DFT results

We ran r2SCAN+rVV10 on InAlTeO6 (space group P-31c) and found that its density ρ is 6.15 g/cc, its energy above the lowest-energy combination of other phases is 13 meV/atom and its cohesive energy of the solid is 4.93 eV atom⁻¹.
We ran r²SCAN on bixbyite-type Zr2ON2 (space group Ibca, no. 73) and found that its density ρ is 5.77 g/cc, its energy above the lowest-energy combination of other phases is 11 meV/atom and its cohesive energy of the solid is 7.14 eV atom⁻¹.
When Fe4Pd5B (space group Cm) is calculated with r²SCAN, the density ρ is 9.56 g/cc, the energy above the lowest-energy combination of other phases is 146 meV/atom, the cohesive energy of the solid is 4.57 eV atom⁻¹ and the Fermi-level density of states is 0.60 per eV per atom.
We ran r2SCAN+D4 on AlTa52Se27 (space group I4) and found that its density ρ is 9.79 g/cc, its energy above the lowest-energy combination of other phases is 73 meV/atom and its Fermi-level density of states is 0.62 per eV per atom.
When Ni4Al5 (space group I4/mmm) is calculated with r²SCAN, the density ρ is 5.61 g/cc, the cohesive energy of the solid is 4.65 eV atom⁻¹ and the Fermi-level density of states is 0.351 per eV per atom.
We ran r²SCAN on trigonal Ti2TcNi2Ga (space group P-3m1, no. 164) and found that its density ρ is 7.92 g/cc, its energy above the lowest-energy combination of other phases is -6 meV/atom, its cohesive energy of the solid is 5.19 eV atom⁻¹ and its Fermi-level density of states is 0.49 per eV per atom.
We ran r²SCAN on TcAlGe (space group Cmcm) and found that its density ρ is 7.70 g/cc, its energy above the lowest-energy combination of other phases is 41 meV/atom and its cohesive energy of the solid is 4.99 eV atom⁻¹.
We ran r2SCAN+rVV10 on monoclinic KSb5S8 (space group Pc, no. 7) and found that its density ρ is 4.16 g/cc, its energy above the lowest-energy combination of other phases is -6 meV/atom and its cohesive energy of the solid is 3.31 eV atom⁻¹.
We ran r²SCAN on orthorhombic K2PdSe2 (space group Immm, no. 71) and found that its density ρ is 4.20 g/cc, its energy above the lowest-energy combination of other phases is -54 meV/atom and its cohesive energy of the solid is 3.23 eV atom⁻¹.
We ran r²SCAN on In2Ga4O9 (space group P-3c1) and found that its density ρ is 6.77 g/cc, its energy above the lowest-energy combination of other phases is 49 meV/atom and its cohesive energy of the solid is 4.71 eV atom⁻¹.
We ran r²SCAN on hexagonal CaNi3ZnC (space group P6/mmm, no. 191) and found that its density ρ is 6.46 g/cc, its energy above the lowest-energy combination of other phases is -38 meV/atom, its cohesive energy of the solid is 4.45 eV atom⁻¹ and its Fermi-level density of states is 0.27 per eV per atom.
When hexagonal Ni3Ga2Al (space group P-6m2, no. 187) is calculated with r²SCAN, the density ρ is 6.85 g/cc, the energy above the lowest-energy combination of other phases is 54 meV/atom, the cohesive energy of the solid is 4.31 eV atom⁻¹ and the Fermi-level density of states is 0.36 per eV per atom.
We ran r²SCAN on Tm2BeO4 (space group Pnma) and found that its density ρ is 7.88 g/cc and its energy above the lowest-energy combination of other phases is 31 meV/atom.
We ran r²SCAN on hexagonal Zr2Fe3Ni (space group P6_3/mmc, no. 194) and found that its density ρ is 7.77 g/cc, its energy above the lowest-energy combination of other phases is 61 meV/atom, its cohesive energy of the solid is 5.20 eV atom⁻¹ and its Fermi-level density of states is 0.61 per eV per atom.
When orthorhombic Mg8Ni5O16 (space group Pmmm, no. 47) is calculated with HSE, the density ρ is 4.38 g/cc and the energy above the lowest-energy combination of other phases is 42 meV/atom.
When cubic TiMoRe2 (space group Fm-3m, no. 225) is calculated with r²SCAN, the density ρ is 14.23 g/cc, the energy above the lowest-energy combination of other phases is -30 meV/atom, the cohesive energy of the solid is 6.69 eV atom⁻¹ and the Fermi-level density of states is 0.32 per eV per atom.
When orthorhombic K2AsP2 (space group Fmmm, no. 69) is calculated with r2SCAN+rVV10, the density ρ is 2.47 g/cc, the energy above the lowest-energy combination of other phases is 15 meV/atom and the cohesive energy of the solid is 2.94 eV atom⁻¹.
We ran r²SCAN on monoclinic TlTaO4 (space group P2/c, no. 13) and found that its density ρ is 9.69 g/cc, its energy above the lowest-energy combination of other phases is -27 meV/atom and its cohesive energy of the solid is 5.72 eV atom⁻¹.
We ran HSE on rhombohedral neodymium aluminum oxide (NdAlO3) (space group R-3c, no. 167) and found that its density ρ is 6.90 g/cc and its energy above the lowest-energy combination of other phases is -48 meV/atom. Measurements on it find a density of 7.03 g/cm³.
We ran GGA-PBEsol on monoclinic KSr2Si2PN6 (space group P2_1/c, no. 14) and found that its density ρ is 3.85 g/cc and its energy above the lowest-energy combination of other phases is 10 meV/atom.
We ran r²SCAN on cubic Zr2SiN4 (space group Fd-3m, no. 227) and found that its density ρ is 5.36 g/cc, its energy above the lowest-energy combination of other phases is 315 meV/atom, its cohesive energy of the solid is 6.34 eV atom⁻¹ and its Fermi-level density of states is 0.16 per eV per atom.
We ran r²SCAN on monoclinic Hf4ZnC3Te (space group P2_1/m, no. 11) and found that its density ρ is 11.02 g/cc, its energy above the lowest-energy combination of other phases is 46 meV/atom, its cohesive energy of the solid is 6.67 eV atom⁻¹ and its Fermi-level density of states is 0.25 per eV per atom.
We ran r²SCAN on hexagonal Ta8N9 (space group P6_3/mcm, no. 193) and found that its density ρ is 14.10 g/cc, its energy above the lowest-energy combination of other phases is 8 meV/atom, its cohesive energy of the solid is 7.61 eV atom⁻¹ and its Fermi-level density of states is 0.20 per eV per atom.
We ran r2SCAN+rVV10 on orthorhombic Hg4Te3Se (space group Pmn2_1, no. 31) and found that its density ρ is 7.89 g/cc, its energy above the lowest-energy combination of other phases is 16 meV/atom, its cohesive energy of the solid is 1.82 eV atom⁻¹ and its Fermi-level density of states is 0.00 per eV per atom.
When monoclinic Ag2HgSnSe3S (space group Cm, no. 8) is calculated with r2SCAN+rVV10, the density ρ is 6.27 g/cc, the energy above the lowest-energy combination of other phases is 24 meV/atom and the cohesive energy of the solid is 2.98 eV atom⁻¹.
When rhombohedral Li8Ti16B40H2Cl (space group R-3m, no. 166) is calculated with r²SCAN, the density ρ is 3.51 g/cc, the energy above the lowest-energy combination of other phases is 31 meV/atom, the cohesive energy of the solid is 6.00 eV atom⁻¹ and the Fermi-level density of states is 0.15 per eV per atom.
We ran r²SCAN on ThNi5 (space group P6/mmm) and found that its density ρ is 10.60 g/cc, its energy above the lowest-energy combination of other phases is -55 meV/atom, its cohesive energy of the solid is 5.23 eV atom⁻¹ and its Fermi-level density of states is 0.78 per eV per atom.
When Y2Cu15 (space group R-3m) is calculated with r²SCAN, the density ρ is 8.14 g/cc, the energy above the lowest-energy combination of other phases is 24 meV/atom, the cohesive energy of the solid is 4.03 eV atom⁻¹ and the Fermi-level density of states is 0.40 per eV per atom.
We ran r²SCAN on Be2Sn3Se3S3Cl4 (space group P-1) and found that its density ρ is 3.13 g/cc, its energy above the lowest-energy combination of other phases is 25 meV/atom and its cohesive energy of the solid is 3.49 eV atom⁻¹.
When siliceous ferrierite (SiO2) (space group Immm) is calculated with r²SCAN, the density ρ is 1.77 g/cc, the energy above the lowest-energy combination of other phases is 19 meV/atom and the cohesive energy of the solid is 6.45 eV atom⁻¹. Experimentally, SiO2 (hexagonal) has a density of 2650 kg/m³ (298 K). Experimentally, SiO2 (α) has a cohesive energy of 1851 kJ/mol (0 K, from formation enthalpies).
We ran r²SCAN on orthorhombic CsKCu2TeS (space group Pmmn, no. 59) and found that its density ρ is 3.71 g/cc, its energy above the lowest-energy combination of other phases is 28 meV/atom and its cohesive energy of the solid is 3.21 eV atom⁻¹.
When rhombohedral thorium diphosphate (ThP2O7) (space group R-3, no. 148) is calculated with r²SCAN, the density ρ is 3.88 g/cc and the cohesive energy of the solid is 6.23 eV atom⁻¹. When ThP2O7 (α, cubic, Pa-3) is measured, the density is 4.06 g/cm³ (powder).